DFT results

DFT-HSE06 predicts that a near-interface N dangling bond back-bonded to three Ga for SiO2 on polar GaN faces (0.9 Å into the GaN from interface 2, the N face, (000-1), of GaN against SiO2, total charge 0, reaction: N-H + H′2 → N-H′ + HH′) (remark: one path at one site in one model; an end point may not be fully relaxed; not checked against measurements) has an energy of the initial state relative to the neutral passivated site alone and H2 in the gas of 0.04 eV, an energy of the transition state relative to the neutral passivated site alone and H2 in the gas of 2.52 eV and an energy of the final state relative to the neutral passivated site alone and H2 in the gas of 0.04 eV.